Compound, System, Theory, Remark, Result
silylation channel of the gas-phase Ni(CH2CHCH2)2 + SiH4 reaction leading to Ni(CH2CHCH2)(SiH3) + CH3CHCH2, -, r2SCAN-D4//ωB97X-D3(BJ), not checked against measurements, reaction enthalpy at 298 K 115.3 kJ/mol
the gas-phase reaction SiF3(NHMe) → SiHF3 + HN=CH2, -, r2SCAN-D4//PBE0-D3(BJ), not checked against measurements, reaction enthalpy at 298 K 190.0 kJ/mol
gas-phase reaction BH2Me → BH + CH4, -, r2SCAN-D4//PBE0-D3(BJ), not checked against measurements; the program warned about an electronic state, reaction enthalpy at 298 K 371.9 kJ/mol
insertion reaction MoO2I2 + SiCl2 → MoO2(SiCl2I)I in the gas phase, -, PW6B95-D3(BJ)//ωB97X-D3(BJ), "the same calculation in ωB97M-V missed its lab check on transition metals' reaction enthalpies; a species has a lower, rearranged form", reaction enthalpy at 298 K -102.0 kJ/mol
gas-phase reaction Ti(OtBu)4 → Ti(OH)(OtBu)3 + Me2C=CH2, -, r2SCAN-D4//PBE0-D3(BJ), not checked against measurements, reaction enthalpy at 298 K 78.9 kJ/mol
the gas-phase ligand exchange IrCl3 + Si2H6 → IrHCl2 + SiH3SiH2Cl, -, CCSD(T)//ωB97X-D3(BJ), not checked against measurements; a large T1 diagnostic; strong spin-orbit coupling is left out, reaction enthalpy at 298 K -106.5 kJ/mol
the gas-phase reaction CH2CHCHCHCCH → CH2CHCHCCCH + H, -, rev-vdW-DF2//PBE0-D3(BJ), not checked against measurements, reaction enthalpy at 298 K 400.2 kJ/mol
gas-phase reaction Al(Me-amd)(C2H5)2 → AlH(Me-amd)(C2H5) + C2H4, "Me-amd: N,N'-dimethylacetamidinate", r2SCAN+rVV10//PBE0-D3(BJ), the same calculation in ωB97M-V missed its lab check, reaction enthalpy at 298 K 127.2 kJ/mol
gas-phase reaction Sb(NEt2)3 → Sb(NHEt)(NEt2)2 + C2H4, -, ωB97M(2)//PBE0-D3(BJ), not checked against measurements, reaction enthalpy at 298 K 79.1 kJ/mol
gas-phase reaction AsH2(tBu) + HF → AsH(tBu)F + H2, -, r2SCAN-D4//PBE0-D3(BJ), -, reaction enthalpy at 298 K -6.5 kJ/mol
the gas-phase ligand exchange Rh(acac)(cod) + Zn(C2H5)2 → Rh(C2H5)(cod) + Zn(C2H5)(acac), "acac: acetylacetonate, cod: 1,5-cyclooctadiene", ωB97M-V//ωB97X-D3(BJ), not checked against measurements, reaction enthalpy at 298 K 27.3 kJ/mol; Gibbs energy of reaction at 100 °C and 1 bar 23.1 kJ/mol; Gibbs energy of reaction at 200 °C and 1 bar 21.7 kJ/mol; Gibbs energy of reaction at 300 °C and 1 bar 20.3 kJ/mol; Gibbs energy of reaction at 400 °C and 1 bar 18.8 kJ/mol
the gas-phase reaction AlBr3 → AlBr2 + Br, -, RPBE//PBE0-D3(BJ), not checked against measurements, reaction enthalpy at 298 K 363.3 kJ/mol
gas-phase reaction Al(CH2CHCH2)(N(CH3)2)2 → AlH(CH2CHCH2)(N(CH3)2) + CH3NCH2, -, r2SCAN-D4//PBE0-D3(BJ), not checked against measurements, reaction enthalpy at 298 K 168.0 kJ/mol
gas-phase reaction SiEt4 + NH3 → SiEt3(NH2) + C2H6, -, ωB97M(2)//PBE0-D3(BJ), -, reaction enthalpy at 298 K -58.8 kJ/mol
gas-phase reaction Al(CH3CH(CH2)CH3)2(hfac) → AlH(CH3CH(CH2)CH3)(hfac) + CH3C(CH2)CH3, hfac: hexafluoroacetylacetonate, rev-vdW-DF2//PBE0-D3(BJ), not checked against measurements, reaction enthalpy at 298 K 95.2 kJ/mol
gas-phase reaction MgI2 + NH3 → MgI(NH2) + HI, -, r2SCAN-D4//PBE0-D3(BJ), not checked against measurements, reaction enthalpy at 298 K 137.8 kJ/mol